{"compound": "monoclinic HfO₂", "space_group": "P2₁/c", "system": "molybdenum interstitial defect, charge +2, spin 1, about Ci symmetry, nucleus: Mo with 6 O at 2.05 to 2.37 Å and 2 Hf at 2.56 Å, part of the defect and with the most spin", "method": "PBEsol on HSE06 geometries", "remark": "transition-metal guests' couplings missed their lab check; the ground state is unsure; the orbital term is left out, and may be large", "isotropic ⁹⁵Mo hyperfine coupling a [MHz]": 33.1, "axial ⁹⁵Mo hyperfine coupling b (A∥ = a + 2b) [MHz]": 12.6}
{"compound": "the reaction ZnF* + H* → Zn* + HF* on Ir(111)", "method": "rev-vdW-DF2", "remark": "the saddle is only one stage's, and another may be higher; DFT didn't follow the whole path", "zinc-fluorine distance in the activated complex (bond being broken) [Å]": 1.96, "r(F···H) of the newly forming bond in the transition structure [Å]": 1.27, "abs(ν_imag) at the TS, rigid slab [cm^-1]": 956, "net adsorbate charge at the transition state from Bader analysis [e]": 0.40, "change in forward activation energy on including zero-point energy [eV]": -0.08}
{"compound": "β-Si₃N₄", "system": "antisite silicon on the nitrogen sublattice, 3-fold Si-coordinated N site, mean distance 1.73 Å, total magnetic moment 1 μB for q = 0 and 0 μB for q = -1, metastable configuration for q = -1", "method": "r²SCAN", "remark": "one charge is never the lowest (negative U)", "configuration coordinate displacement ΔQ for the 0/-1 transition [amu^½ Å]": 0.94, "largest atomic displacement between the 0 and -1 charge states [Å]": 0.14}
{"compound": "CH2C(N)CH2O adsorbed on Cu(111)", "method": "RPBE//rev-vdW-DF2", "remark": "the same calculation in rev-vdW-DF2 missed its lab check", "energy of formation from CH₄(g), NH₃(g), H₂O(g) and H₂(g) [eV]": 6.73}
{"compound": "a-InGaZnO₄ obtained at a quenching rate of 270 K ps⁻¹", "system": "Zn atom (bonded to 4 O at 1.86 to 2.34 Å), defect-free, melt-quenched sample 8", "method": "HSE06 on r²SCAN geometries", "remark": "such values missed their lab check; a learned potential made the glass", "⁶⁷Zn NQCC (C_Q) [MHz]": 43.7}
{"compound": "amorphous In-Ga-Zn oxide (In:Ga:Zn = 1:1:4)", "system": "Zn atom (bonded to 4 O; 3.90 Å from the defect) at an O vacancy (charge 0; the missing O was bonded to 1 In, 1 Ga and 1 Zn; nearest metals Ga at 1.4 Å, Zn at 1.5 Å, In at 2.8 Å, Ga at 3.3 Å and Zn at 3.5 Å)", "method": "HSE06 on r²SCAN geometries", "remark": "such values missed their lab check; a learned potential made the glass", "⁶⁷Zn NQCC (C_Q) [MHz]": -16.2}
{"compound": "conversion of adsorbed CH₂CH and adsorbed oxygen into adsorbed C₂H₂ and adsorbed OH on Ru(0001)", "method": "r²SCAN+rVV10//rev-vdW-DF2", "remark": "the same calculation in rev-vdW-DF2 missed its lab check", "energy barrier measured from the isolated adsorbed reactants [eV]": 1.45}
{"compound": "ZrN", "space_group": "Fm-3m", "system": "tin dopant on a zirconium site", "method": "PBEsol on r²SCAN geometries", "remark": "not checked against measurements", "E_sol(Sn), μ_Sn = E_bulk(Sn), μ_Zr = E_bulk(Zr) [eV]": 6.25}
{"compound": "OH- and H-passivated Si(100)-2×1 with one of each per dimer, lined up on opposite sides of the dimer row", "system": "reaction O-H* + SiCl4 → O-SiCl3* + HCl (first ligand exchange), simulation cell of area 1.18 nm²", "method": "r²SCAN+rVV10", "μz(TS) − μz(initial surface) per cell with z pointing out of the surface [e Å]": -0.54, "Hirshfeld charge Q_Hirsh (reacting O, TS) [e]": -0.19, "Hirshfeld charge Q_Hirsh (reacting H, TS) [e]": 0.11, "Hirshfeld charge Q_Hirsh (reacting Si, TS) [e]": 0.39, "Hirshfeld charge Q_Hirsh (reacting Cl, TS) [e]": -0.18, "Δμz per cell (z outward, surface after the step minus surface before, any gaseous product removed) [e Å]": -0.14}
{"compound": "an isolated pair of neutral Sc and Se atoms", "system": "lowest electronic state found, head-on collision, by centre-of-mass energy", "method": "scalar-relativistic LDA", "remark": "not checked against measurements", "apsis of the collision at 1000 eV [Å]": 0.536, "apsis of the collision at 3000 eV [Å]": 0.3718}
{"compound": "Si–N bond cleavage in Si(CH₃)₃-NHSiH₃ (a cluster model of SiCN) by HF in aqueous solution", "system": "explicit solvation by 3 further H2O, 1 mol dm⁻³ etchant, by an associative mechanism", "method": "ωB97M-V/C-PCM//B3LYP-D4", "remark": "this method missed its lab check", "Gibbs free energy of the reactant complex relative to the separated reactants at 25 °C [kJ mol⁻¹]": 33.6, "Gibbs free energy of the first transition state (Si-F bond formation) relative to the separated reactants at 25 °C [kJ mol⁻¹]": 65.2, "free energy of the adduct intermediate relative to the isolated reactants at 25 °C [kJ mol⁻¹]": 15.8, "Gibbs energy of the Si–N cleavage transition state (TS2) at 25 °C measured from the reactants at infinite separation [kJ mol⁻¹]": 16.0, "G(product complex) − G(separated reactants) at 25 °C [kJ mol⁻¹]": -19.8}
{"compound": "2D MoS₂ (one monolayer thick) after swapping 5.7 S atoms per square nanometre for Cl", "system": "cell area 1.40 nm²", "method": "rev-vdW-DF2//r²SCAN+rVV10", "remark": "a rebuilt layer, which a real surface needn't reach", "ΔE_vac vs. the unmodified surface (referenced to the potential deep in the slab) [eV]": -0.62}
{"compound": "amorphous TiO2", "system": "reaction Ti-O + H2 → Ti-H + H-O of one molecule with one Ti-O bond, at one 1.82 Å bond picked for a low product, with the attacked Ti bonded to 5 O, and the leaving O to 2 Ti at an angle of 146° to the bond, at the transition state", "method": "r²SCAN+rVV10", "remark": "a learned potential made the glass; other bonds change too; reducing the cations instead may be far more favourable; the attacked bond doesn't fully break", "wavenumber of the imaginary mode with the remaining glass immobilised [cm^-1]": 716, "interatomic distance from the attacked Ti center to the leaving-group O [Å]": 2.00, "Ti–H distance (attacked atom to the molecule's attacking atom) [Å]": 1.90, "interatomic distance between the reacting molecule's attacking H and the migrating H [Å]": 0.97, "distance between the leaving O and the transferred H [Å]": 1.25}
{"compound": "P42/nmc ZrO₂ with 12.5 cation% Si layered plane by plane into adjacent cation planes normal to the polar phase's c-axis", "system": "Zr₂₈Si₄O₆₄ supercell, cell shape and volume relaxed to zero stress", "method": "r²SCAN", "remark": "the same calculation in r2SCAN+rVV10 missed its lab check; the tetragonal cell is distorted, and is tetragonal only on average", "mean static k value at fixed strain": 30.7, "smallest principal static relative permittivity, strain-clamped": 19.0, "middle eigenvalue of the static dielectric tensor at fixed strain": 35.8, "maximum principal static dielectric constant, strain-clamped": 37.3}
{"compound": "amorphous mixed oxide of indium, gallium and zinc in the atomic proportions 5:1:3", "system": "O atom (bonded to 2 In and 1 Zn; 3.91 Å from the defect) at interstitial H (charge -1; as H on metal; nearest metals In at 2.0 Å, In at 2.0 Å, Zn at 2.4 Å, Zn at 2.8 Å and In at 3.6 Å)", "method": "r²SCAN", "remark": "such values missed their lab check; a learned potential made the glass; usually not the lowest form at this charge", "nuclear quadrupole coupling constant C_Q of ¹⁷O [MHz]": 3.77, "EFG asymmetry parameter η": 0.20}
{"compound": "polar orthorhombic (Pca21) Hf0.5Zr0.5O2 with Sc on 6.25% of the cation sites and F on 3.12% of the anion sites", "system": "stress-free, one quasi-random Hf15Zr15Sc2O62F2 cell, uniform polarization reversal with the polar and spacer layers swapping roles", "method": "r²SCAN", "remark": "not checked against measurements", "energy difference between the reversed and initial states at fixed dopant positions [meV per formula unit]": 33.8, "c-axis spontaneous polarization, half the polarization change on switching [μC/cm²]": 49.8}